Calculated properties

Calculations on a Zn atom (bonded to 3 O; to 4 O without the defect; 2.53 Å from the defect) at an O vacancy with one H 3.7 Å away (charge -1; as H on metal; the missing O was bonded to 1 In and 2 Zn; the metals nearest to the vacant site are In at 1.7 Å, Zn at 1.8 Å, Zn at 1.9 Å, Zn at 2.5 Å and Zn at 3.2 Å) in low-density amorphous InGaZnO4 (5.24 g/cm³) with LAK on r2SCAN geometries (remark: such values missed their lab check; a learned potential made the glass; metals trap two of the electrons, and in HSE06 such forms are almost never as stable as charge +1) yield a ⁶⁷Zn C_Q of 50.8 MHz.
Calculations on interstitial O near the interface of amorphous HfO2 on amorphous In3GaZn2O8 (4.3 Å into the amorphous In3GaZn2O8 from interface 2, bonded to 2 In + 2 Zn at charge +2, bonded to 3 In + 1 Zn at charge -2) with r²SCAN (remark: one site in one model; the glass itself may hold the carrier; includes a wider rearrangement of the stack; the defect moves or rebonds away from this site; not converged with the cell's size; the same calculation in HSE06 missed its lab check) yield a +1/-2 trap level above the valence band edge of amorphous In3GaZn2O8 of 0.43 eV.
With PBE0-D3(BJ)/SMD//B3LYP-D4, we obtain for OH⁻-mediated Si–Ge bond scission in the SiGe model cluster Si(GeH3)(OH)2-GeH3 in water (without additional explicit water molecules, etchant 1 mol L⁻¹, associative route) (remark: this method missed its lab check; the change with temperature is unreliable; with so few waters the barrier may be far off; ωB97M-V's barriers for Ge and SiGe are far above those from measured etch rates) a log10 of the per-bond transition state theory rate in s⁻¹ at 80 °C in 1 M etchant of 3.7.
Calculations on the vacancy-nitrogen pair (V_In–N_O) in cubic indium oxide (charge +1, spin 1/2, on the In site with 6 O at a mean 2.19 Å, about C1 symmetry, nucleus: In with 6 O at 2.12 to 2.30 Å, 3.04 Å from the atom with the most spin) with HSE (remark: this charge is never the stable one; the isotropic part lacks core polarization) yield an isotropic part of the ¹¹⁵In hyperfine interaction of 124 MHz and an axial hyperfine parameter b for indium-115 (with A∥ = a + 2b) of 5.58 MHz.
With r2SCAN on HSE06 geometries, we obtain for the carbon-beryllium pair (C_O–Be_Ga) in beta-gallium oxide (charge 0, spin 1/2, on the Ga site with 4 O at a mean 1.84 Å and the O site with 3 Ga at a mean 1.87 Å, about C1 symmetry, nucleus: O with 1 C at 1.47 Å and 3 Ga at 1.99 to 2.23 Å, 1.47 Å from the atom with the most spin) (remark: this charge is never the stable one; in a test radical the isotropic part was over 25% off the all-electron value) a ¹⁷O hyperfine coupling (Axx + Ayy + Azz)/3 of -18.6 MHz and a uniaxial hyperfine constant b of the oxygen-17 nucleus (A∥ = a + 2b) of -8.38 MHz.
With PW6B95-D3(BJ)//ωB97X-D3(BJ) (ωB97X-V for some structures), we obtain for the post-reaction complex of the ligand exchange WHBr4 + AlH3 → WH2Br3 + AlH2Br in the gas phase (in the doublet electronic state) (remark: not checked against measurements; strong spin-orbit coupling is left out) an enthalpy change from the free reactants at 298 K of -219.6 kJ/mol.
With ωB97X-D3(BJ), we obtain for CuI + SiHCl3 → Cu(SiCl3) + HI (silylation, gas phase) a S(products) − S(reactants) at 298 K and 1 bar of -2.6 J/(mol K) and a ZPE correction to ΔH_rxn of -9.0 kJ/mol.
Calculations on silicon nitride in P31c (α-Si3N4-type, (0001)[11-20] shear, other stresses relaxed) with GGA-PBEsol (remark: not checked against measurements; the indices depend on the axes' setting, which may be turned 180° about c from the usual one) yield a shear strain (engineering) at peak stress of 36.1 %.
Calculations on an O atom (neighbours Ga at 1.82 Å (which has 5 O), Ga at 1.86 Å (5 O), In at 2.07 Å (5 O); 3.01 Å from the defect) at an O vacancy (charge 0; the missing O was bonded to 1 In and 2 Ga; nearest metals Ga at 1.6 Å, Ga at 1.6 Å, In at 2.3 Å, Ga at 3.5 Å and Ga at 3.8 Å) in non-crystalline In–Ga–Zn oxide with [In]:[Ga]:[Zn] = 2:3:1 (broadening = 1 eV, energy calibrated to expt. ZnO peak) with r2SCAN with a full core hole (remark: such values missed their lab check; a learned potential made the glass) yield an oxygen K-edge XAS onset (0.25 Mb cross-section threshold) of 531.57 eV, a center of gravity of the O K-edge absorption from 528 to 548 eV of 539.25 eV, an O K-edge NEXAFS peak position (1st of 3) of 534.2 eV, a position of the 2nd of 3 oxygen K-edge absorption peaks of 539.5 eV and an O K-edge absorption peak energy (3rd of 3 peaks) of 541.8 eV.
Calculations on an F atom (bonded to C; one of 3 alike) of intact adsorbed CF3COOH on bare W(110) surface (surface coverage 0.88 nm⁻²) with r2SCAN on r2SCAN+rVV10 geometries yield a ground-state Bader charge of F of -0.67 e, a F Bader charge (core-hole state, incl. hole charge) of 0.05 e, an increase in the adsorbate's Bader electron population with the core hole (an overestimate of the charge transfer) of 0.36 and a max–min spread in initial-state F 1s chemical shifts among like atoms of 0.09 eV.
With LAK ΔSCF on r2SCAN geometries, we obtain for a Zr atom (bonded to 6 O at 2.07 to 2.25 Å and 1 F at 2.13 Å; bonded to the added F; 2.8 Å into the orthorhombic Hf0.5Zr0.5O2 from the electrode's outer plane that the polarization points towards) at F on O's site (2.4 Å into the orthorhombic Hf0.5Zr0.5O2 from the electrode's outer plane that the polarization points towards) in a stack of orthorhombic Hf0.5Zr0.5O2 film between (001)-oriented tungsten electrodes, with 6.0 extra oxygen atoms per square nanometer (remark: atoms' shifts narrowly missed their lab check; one small model of the interface; the stack has a lower, rebuilt form; without the defect, a final state screened by an electron from the metal, up to 1 eV under the poorly screened one; a final state screened by an electron from the metal, up to 1 eV under the poorly screened one) a Zr 3d core-level shift relative to the same atom in the defect-free structure of 0.14 eV.
Calculations on gaseous B(SiMe3)Cl2 (name: dichloro(trimethylsilyl)borane) with G0W0@ωB97X-D3(BJ)//ωB97X-D3(BJ) (remark: not checked against measurements) yield an EB of occupied level 13 (numbered from the HOMO, degenerate levels grouped) of 22.2 eV, an EB of occupied level 14 (numbered from the HOMO, degenerate levels grouped) of 23.1 eV, an EB of occupied level 15 (numbered from the HOMO, degenerate levels grouped) of 25.3 eV and an EB of occupied level 16 (numbered from the HOMO, degenerate levels grouped) of 26.2 eV.
Calculations on a Ga atom (bonded to 4 O; 3.85 Å from the defect) at an O vacancy (charge +2; the missing O was bonded to 1 Ga and 2 Zn; nearest metals Zn at 2.3 Å, Zn at 2.4 Å, Ga at 2.5 Å, Zn at 2.9 Å and Ga at 3.0 Å) in amorphous In-Ga-Zn oxide (In:Ga:Zn = 1:3:6) with r²SCAN (remark: such values missed their lab check; a learned potential made the glass) yield a gallium-71 quadrupolar coupling C_Q of 28.5 MHz and an electric-field-gradient (EFG) asymmetry η of 0.55.
Calculations on a surface Si atom (bonded to 3 Si, and to O and Ru of the adsorbate; 2.0 Å below the adsorbate-free surface's top heavy atom) beside reacted RuO4 (split into HO3Ru (with H from the slab, on Si) and O (on Si)) on H/Si(110) (1 ML, one H on each top Si) (surface coverage 0.80 nm⁻²) with r2SCAN ΔSCF on r2SCAN+rVV10 geometries (remark: its lab check passed, but had no case like this; other products may be lower) yield a Si 2p3/2 core ionization energy (relative to the vacuum level of the surface with no adsorbate, calibrated using one experimental peak) of 104.57 eV, a ΔBE(Si 2p3/2) vs. the substrate peak of 0.68 eV, an initial-state component of the Si 2p3/2 binding energy shift with respect to the substrate line of 0.40 eV and a Si 2p3/2 core-level shift from the substrate line (final-state part only) of 0.28 eV.
With rev-vdW-DF2//r2SCAN+rVV10, we obtain for initially clean Nb(110) after adsorption of 26.1 O atoms per nm² (0.92 nm^2 surface supercell) (remark: a rebuilt layer, which a real surface needn't reach; r2SCAN+rVV10 missed its lab check on level shifts) a Φ of 4.90 eV and a work-function difference, modified minus unmodified surface of 0.18 eV.
With r²SCAN, we obtain for helium diffusing interstitially in θ-alumina (path: the lowest for long-range travel along one line, charge 0) (remark: not checked against measurements) a ΔP_min, lowest principal value of the transition-state elastic dipole tensor less the orientational average of the ground-state one (P > 0 for expansion) of -1.6 eV, a middle principal value of the elastic dipole difference between the transition state and the orientational average of the ground state, positive for expansion of 0.3 eV and a max. principal value of the migration dipole tensor, transition state minus orientational average of the ground state (> 0 for expansion) of 9.9 eV.
Calculations on Ca on Hf's site next to Ti on Hf's site in monoclinic HfO2 in P21/c (charge -2, atom: Ti with 7 O at 1.78 to 2.56 Å, part of the defect) with r²SCAN yield a ground-state Bader charge of Ti of 2.29 e.
Calculations on Sc on Al's site next to a vacancy of Al in wurtzite AlN in P63mc (charge -1, spin 1, about Cs symmetry, nucleus: N with 2 Al at 1.79 Å and 1 Sc at 1.96 Å, 3.29 Å from the atom with the most spin) with PBEsol on HSE06 geometries yield an isotropic ¹⁴N hfcc of 5.05 MHz, a nitrogen-14 anisotropic hyperfine parameter (A∥ − a)/2 of 4.78 MHz, an e²Qq/h (¹⁴N) of -1.76 MHz and a net spin within the atom's Voronoi cell of 0.222 electrons.
Calculations on the reaction HF(g) → HF(surface, split or whole) on (0001) surface of GaN, three quarters of its topmost gallium atoms capped by NH2 and the remainder by NH3, following adsorption of 1.9 HF per square nanometer (1.05 nm^2 surface supercell) with RPA@PBEsol//r2SCAN+rVV10 (remark: not checked against measurements; the polar slab has an unscreened field) yield a cumulative average reaction energy up to this coverage, starting from zero of -1.42 eV.
With RPBE on rescaled r2SCAN geometries, we obtain for an extra N atom in amorphous W64B20N16 (in one cell, at the most stable site, with nearby atoms W 2.00, W 2.05, W 2.12, W 2.13, W 2.23 Å away, without zero-point energy) (remark: not checked against measurements; a learned potential made the glass) an incorporation energy per atom at the most stable site (N2 gas reference) of -0.41 eV.
With r2SCAN with a full core hole, we obtain for an O atom (of a hydroxyl; neighbours Ga at 1.91 Å (which has 5 O), Zn at 2.07 Å (5 O); H at 0.971 Å; 0.97 Å from the defect) at interstitial H (charge +1; as a hydroxyl; nearest metals Ga at 2.3 Å, Ga at 2.4 Å, Zn at 2.5 Å, Zn at 2.9 Å and Ga at 3.1 Å) in non-crystalline In–Ga–Zn oxide with [In]:[Ga]:[Zn] = 1:3:2 (broadening = 1 eV, energy calibrated to expt. ZnO peak) (remark: such values missed their lab check; a learned potential made the glass; includes a lasting rearrangement of the glass) an oxygen K-edge XAS onset (0.25 Mb cross-section threshold) of 533.72 eV, a center of gravity of the O K-edge absorption from 528 to 548 eV of 539.39 eV, an O K-edge NEXAFS peak position (1st of 3) of 536.1 eV, a position of the 2nd of 3 oxygen K-edge absorption peaks of 540.1 eV and an O K-edge absorption peak energy (3rd of 3 peaks) of 542.0 eV.
Calculations on the reaction H(g) → H(surface) on NbN (100) surface, bare before adsorption, with 2.6 × 10¹⁴ H atoms/cm² adsorbed (0.78 nm^2 surface supercell) with rev-vdW-DF2//r2SCAN+rVV10 (remark: not checked against measurements) yield a cumulative average reaction energy up to this coverage, starting from zero of -2.36 eV.
With r2SCAN ΔSCF on r2SCAN+rVV10 geometries, we obtain for a Si atom (bonded to 3 H, and to 3 Ru of the surface) of intact adsorbed SiH2 on H_fcc/Ru(0001) at θ_H = 1 (surface coverage 0.99 nm⁻²) (remark: its lab check passed, but had no case like this; a bond of the surface opens) a Si 2p3/2 binding energy (referenced to the Fermi level, calibrated to one measured line) of 99.57 eV.
With r2SCAN with HSE06 band edges, we obtain for substitutional iridium on the boron site (Ir_B) in Al7 B1 N8 in Cm (ordered alloy) a zero-phonon line (ZPL) for electron capture at q = +1 of 3.10 eV, a lattice reorganization energy λ (e⁻ capture, initial q = +1) of 0.68 eV, an average phonon energy ⟨ħω⟩ for electron trapping at a defect of charge +1 of 87 meV, a Huang–Rhys factor S (lower bound, electron capture, q = +1) of 7.8, a classical electron capture barrier for charge state +1 of 2.17 eV and a PL FWHM (300 K, electron capture, initial charge +1) of 0.59 eV.
With HISS, we obtain for oxygen vacancy near the HfO2/GaAs(110) interface (0.8 Å into the amorphous HfO2 from interface 1, the upper (110) face of GaAs against HfO2, at a site bonded to 1 Ga + 2 Hf) (remark: one site in one model; a lower structure may be missing; the same calculation in HSE06 missed its lab check) an effective electron correlation energy, U_eff, of the defect in charge state +1 of -0.09 eV.
Calculations on a self-supporting film (orientation (100), thickness 0.18 nm) of trimolybdenum silicide in Pm-3n (thickness 1 atomic layer, Mo/Si-terminated on both sides, T = 300 K, transport along the less conducting of the in-plane <100> axes) with PBEsol on rescaled r2SCAN geometries (remark: not checked against measurements; partly reconstructed from the ideal cut; functionals differ widely on its moments; very sensitive to the Fermi level) yield a Sharvin conductance per unit width with EF shifted by -0.2 eV of 1.60 G₀/nm, a Sharvin conductance per unit width with EF shifted by -0.1 eV of 1.06 G₀/nm, a Sharvin conductance per unit width with EF shifted by +0.1 eV of 2.22 G₀/nm and a Sharvin conductance per unit width with EF shifted by +0.2 eV of 2.90 G₀/nm.
With rev-vdW-DF2//r2SCAN+rVV10, we obtain for the reaction Sc* + 3 CF3COOH(g) → Sc vacancy holding 3 H + Sc(CF3COO)3(g) at a top Sc atom (originally bonded to 5 O) on bare bixbyite-type Sc2O3(111) (1.67 nm^2 surface supercell) (remark: r2SCAN+rVV10 missed its lab check on which materials etch) an overall reaction energy, normalized per atom removed of -0.46 eV.
With PBEsol on r2SCAN geometries, we obtain for amorphous Ni55W45 with one Ni atom replaced by Ti (arithmetic mean over sites) (remark: not checked against measurements; a learned potential made the glass; only 1 site gave a value; sites were chosen for an easy hop of the host's atom) a jump barrier into an adjacent nickel vacancy of 0.01 eV.
With r²SCAN, we obtain for the recoil ejection of N from the surface of initially bare cubic TaN(100), then modified (added O: 5.2 per nm²) (nitrogen at a depth of 0.81 Å from the slab's highest atom, attached through 3 N–Ta bonds, recoiling perpendicularly outward, 0 K, 0.77 nm² cell) a pre-kick mean N-Ta bond length to the surface of 2.02 Å, a QTAIM charge of the kicked N atom prior to the kick of -1.50 e and an avg. Bader charge (bonded Ta neighbors, pre-kick) of 1.84 e.
With PBEsol on r2SCAN geometries, we obtain for interstitial lithium (Li_i) in ruthenium monosilicide in Pm-3m (remark: not checked against measurements; it pushes an atom of Si off its site) a dissolution energy of Li, referenced to bulk Li of 5.24 eV.
Calculations on the reaction P-O + HBr → P-Br + H-O of one molecule with one P-O bond in borophosphosilicate glass with three B and two P to 14 Si (modelled as Si28B6P4O75) (at one 1.58 Å bond picked as typical, with the attacked P bonded to 4 O, and the leaving O to 1 B and 1 P at an angle of 140° to the bond) with PBE0-D3(BJ) on r2SCAN+rVV10 geometries (remark: the glass is a bond-switching model) yield a calculated band gap at Γ of the host cell before the molecule is added of 7.81 eV, a calculated supercell band gap at Γ with the unreacted molecule nearby of 6.18 eV and a calculated Γ–Γ gap of the periodic cell in the product configuration of 7.47 eV.
Calculations on N on O's site in hexagonal La2O3 in P-3m1 (net spin 2 μB at charge +3 and 1 μB at charge +2) with HSE (remark: one charge is never the lowest (negative U); such barriers missed their lab check, and real ones can be far lower) yield an Eb (Marcus), electron capture, q = +3 of 1.04 eV.